Simulation summary

the Ti-Pd-Ir compound Ti$_{23}$PdIr$_{8}$ (I$\bar{4}$m2) was studied in PBEsol, where its average DOS within approximately ±0.4 eV of the Fermi level equals 1.212 states/eV per atom. Within LDA, Ca2Ir4ZnGe3 (P-4m2) is found to have an average DOS within approximately ±0.4 eV of the Fermi level of 0.374 states/eV per atom. The neutral Ta self-interstitial in yttrium zirconium tantalum nitride (Y$_{3}$Zr$_{3}$TaN$_{8}$) (R$\bar{3}$m) (60-atom supercell, referenced to the pure elements) was studied in PBEsol (remark: doubtful), where its defect formation enthalpy ΔH$_{f}$ equals -0.8 eV. Sr$_{3}$AlO$_{4}$F (I4/mcm) was studied in DD-PBE0, where its calculated largest energy gap near the Fermi level equals 6.987 eV and its calculated gap between the highest occupied and lowest unoccupied levels equals 6.987 eV. Sc2HfZr2Co2 (P1) was studied in PET-OMat-S (machine-learned potential), where its Hill shear modulus equals 30.98 GPa, its E$_{VRH}$ equals 83.11 GPa, its frequency of the highest optical mode at Γ in the computed cell equals 202.3 1/cm, its mixing energy relative to Sc$_{2}$Zr$_{3}$Co$_{2}$ and Sc$_{2}$Hf$_{3}$Co$_{2}$ in the C2/m structure equals 1.581 meV atom⁻¹, its ν$_{H}$ equals 0.342 and its speed of sound (longitudinal, polycrystalline) equals 4.313 km s⁻¹. Pd5Cu2Sb (I4/mmm) was studied in PBEsol, where its E$_{form}$ equals -0.3 eV/atom. Within r2SCAN+D3(BJ), As substituting for Te in Cs2PdSeTe (Cm) (1 in 7) (remark: doubtful: it includes the strain energy of another functional's geometry) is found to have a substitution energy of 1.3 eV. Ni replacing Pd in Pd-Ga compound PdGa$_{5}$ (I4/mcm) (1-in-4 replacement) was studied in r²SCAN (remark: doubtful), where its average DOS within approximately ±0.4 eV of the Fermi level equals 0.221 states/eV per atom. Within r2SCAN+rVV10, YInSe3 (P3m1) is found to have a calculated largest energy gap near the Fermi level of 1.022 eV and a calculated gap between the highest occupied and lowest unoccupied levels of 1.022 eV. Cu$_{2}$ZnSnS$_{4}$ (CZTS) (I$\bar{4}$2m) was studied in HSE06, where its direction-averaged hole mass m$_{h}$ (harmonic mean) equals 0.410 m₀. Within r²SCAN, a neutral missing Li atom in double perovskite LiLa$_{2}$SbO$_{6}$ (supercell of 40 atoms) is found to have a mean outward NN displacement Δr around the defect of 0.073 Å and a largest displacement of a host atom of 0.101 Å. Within LDA, neutral antisite Se on the Sn sublattice (next to 5 S and 1 Se) in a sheet of Sn$_{3}$S$_{4}$Se$_{2}$ (supercell of 27 atoms) is found to have an E$_{vac}$ − E$_{CBM}$ of 5.3 eV. Zr replacing La in lanthanum oxide (LaO$_{2}$) (Immm) (1-in-10 replacement) was studied in DD-PBE0, where its calculated largest energy gap near the Fermi level equals 3.052 eV, its calculated gap between the highest occupied and lowest unoccupied levels equals 3.052 eV, its total magnetization of the cell equals 1 Bohr magnetons and its maximum site-projected spin moment equals 0.394 Bohr magnetons. Within PBEsol, a neutral P vacancy (site 1 of 3) in La2MnIr3P4 (P-4m2) (30-atom cell) (remark: doubtful) is found to have an average DOS within approximately ±0.4 eV of the Fermi level of 0.597 states/eV per atom, a spin polarization ratio near the Fermi energy of -4.04 %, a total magnetization of the cell of 1.422 Bohr magnetons and a maximum site-projected spin moment of 1.727 Bohr magnetons. Within PBEsol, the Hf-V-Au compound HfVAu$_{4}$ (P4/mmm) is found to have a mean atomic volume of 17 Å³ per atom. the CuPSe (001) surface (Pnma) (5.4 Å thick) was studied in PBEsol (remark: doubtful), where its average DOS within approximately ±0.2 eV of the Fermi level equals 0.310 states/eV per atom. Within HSE06, NbTi$_{2}$SiC$_{4}$ (P3m1) is found to have a calculated energy gap of 0.0 eV. Within PBEsol+DMFT, B2 iron monosilicide is found to have a long-time d-shell moment in the paramagnet (maximum over sites) of 0.129 Bohr magnetons and a largest unscreened (instantaneous) d-shell local moment of 1.553 Bohr magnetons. Within r²SCAN, the Sc$_{8}$C$_{2}$O (110) surface (C2/m) (11.2 Å thick) is found to have an average DOS within approximately ±0.2 eV of the Fermi level of 1.139 states/eV per atom. The (010) surface of RhPtGe2 (Pmn21) (11.1 Å film) was studied in PBEsol, where its WF equals 4.8 eV. Within HSE06, cesium potassium sodium telluride (CsKNa$_{2}$Te$_{2}$) (P2$_{1}$/m) is found to have a mean atomic volume of 38 Å³ per atom. The (110) face of Ca-Au-Ag-In compound CaAuAgIn (F$\bar{4}$3m) (7.3 Å thick) was studied in r²SCAN (remark: doubtful), where its average DOS within approximately ±0.2 eV of the Fermi level equals 0.331 states/eV per atom. Within LDA, HfSSe (Cm) (remark: doubtful: it includes the strain energy of another functional's geometry) is found to have an E$_{form}$ of -1.6 eV/atom. Within HSE12, a sheet of TeSe2 is found to have a calculated largest energy gap near the Fermi level of 1.101 eV and a calculated gap between the highest occupied and lowest unoccupied levels of 1.101 eV. Neutral antisite S on the W sublattice (next to 6 Se) in W$_{3}$MoS$_{2}$Se$_{6}$ (Cm) (supercell of 24 atoms) was studied in HSE06+D3(BJ) (remark: doubtful), where its total magnetization of the cell equals 0.500 Bohr magnetons and its maximum site-projected spin moment equals 0.233 Bohr magnetons. Neutral antisite Pt on the As sublattice (5-fold site) in barium platinum gold arsenide (BaPtAuAs$_{2}$) (P4/nmm) (30-atom supercell, referenced to the pure elements) was studied in PBEsol, where its defect formation enthalpy ΔH$_{f}$ equals 1.5 eV. Na2PbMnBr6 (R3) was studied in HSE06, where its calculated largest energy gap near the Fermi level equals 3.896 eV, its calculated gap between the highest occupied and lowest unoccupied levels equals 3.896 eV and its maximum site-projected spin moment equals 4.662 Bohr magnetons. Neutral antisite Ga on the Al sublattice (site 3 of 4) in indium gallium aluminum phosphide (In$_{2}$GaAl$_{4}$P$_{7}$) (Cm) (supercell of 28 atoms) was studied in LDA, where its calculated largest energy gap near the Fermi level equals 1.398 eV and its calculated gap between the highest occupied and lowest unoccupied levels equals 1.398 eV. Within MVS, the (111) surface of VRh3 (Pm-3m) (6.5 Å film) is found to have a WF of 5.1 eV. Within HSE06, a film with its surfaces parallel to the (001) planes of ZnWO$_{4}$ (zinc tungstate) (~8 Å slab cut parallel to {101} of the tetragonal parent structure, with Se occupying the outermost O sites) is found to have an E$_{vac}$ − E$_{CBM}$ of 5.6 eV. Within r2SCAN+SOC, magnesium iridium copper oxide (Mg$_{2}$IrCuO$_{6}$) (R3) is found to have an average DOS within approximately ±0.4 eV of the Fermi level of 0.509 states/eV per atom. the CaAg$_{2}$GeSi (100) surface (I4mm) (4.3 Å thick) was studied in PBEsol, where its γ$_{surf}$ equals 1.1 J/m^2.